First-principles data

- W3Ta8Mo in Immm, at 8 GPa: PET-OMAD-S (machine-learned potential) (remark: without LO-TO splitting) highest zone-center phonon frequency 228 cm-1
- LiAgCl2 in I-42d: SevenNet-l3i5+D3(BJ) (machine-learned potential) bulk modulus 27 GPa
- AuTa₃ in Cmmm, #65: PET-OMAD-S (machine-learned potential) shear modulus (Hill average) 49.46 GPa, Young's modulus (Hill average) 136.5 GPa, Poisson's ratio (Hill average) 0.380, longitudinal speed of sound in a polycrystal 3.804 km/s, transverse speed of sound in a polycrystal 1.672 km/s, elastic Debye temperature 217.1 K
- AsLaRh₂Si in I4mm, #107: HSE06 density of states within about 0.2 eV of the Fermi level 0.410 states/eV per atom